{"compound": "calcite calcium carbonate", "system": "at p = 6 GPa", "expt.": "CaCO3 (calcite, R-3c) at ambient pressure: static permittivity 8", "method": "DFT-PBEsol", "static dielectric constant": 14.6}
{"compound": "ZrTiO4", "space_group": "I41/a", "expt.": "ZrTiO4 (Pbcn): static permittivity 42 (ceramic, at 7 GHz)", "method": "DFT-PBEsol", "static dielectric constant": 33.3}
{"compound": "rock-salt AgCl", "space_group": "Fm-3m", "system": "-3% biaxial strain in the (111) plane", "expt.": "unstrained AgCl (Fm-3m): static permittivity 12.3 (at 2 MHz)", "method": "DFT-PBE", "static dielectric constant": 14.4}
{"compound": "O1-nickel dioxide", "space_group": "P3̄m1, no. 164", "system": "biaxially strained by -0.75% in the (0001) plane", "method": "PBE+D3(BJ)", "remark": "doubtful", "static dielectric constant": 15.1}